Calculated properties

compound & case & method & remark & result \\
\hline
gas-phase dissociation Se(NH2)(OtBu) → Se(OtBu) + NH2 & - & PBE0-D3(BJ)//ωB97X-D3(BJ) & not checked against measurements & bond dissociation energy at 0 K 2.51 eV \\
single adatom of Fe at a step of type A (square microfacet) on Co(0001) & - & transition-state theory on r2SCAN+rVV10 with RPBE's prefactor & this method missed its lab check on barriers; only a scale, as the barrier is under 3 kT & rate per path of hopping on the terrace (25 °C) 1.5e+11 s⁻¹; rate per path of hopping on the terrace (100 °C) 2.7e+11 s⁻¹; rate per path of hopping on the terrace (250 °C) 5e+11 s⁻¹; rate per path of hopping on the terrace (400 °C) 7e+11 s⁻¹ \\
O diffusion along the Σ11 (113)[1-10] symmetric tilt grain boundary in bcc Mo & - & RPBE & the same calculation in r2SCAN missed its lab check & energy of the substitutional O above the most stable state of O there 0.59 eV; energy of the interstitial O above the most stable state of O there 0.00 eV \\
reaction Sc(Me-amd)Cp2* → Sc(CH3NC(CH3)NCH2)Cp2* + H* on Sc/Si-terminated ScSi(010) (axes c < a < b) & Me-amd: N,N'-dimethylacetamidinate & harmonic transition-state theory on r2SCAN+rVV10//rev-vdW-DF2 & the same calculation in rev-vdW-DF2 missed its lab check on barriers; further bonds break past the saddle & log10 of the reaction probability per collision from the gas (300 °C) 0.0 \\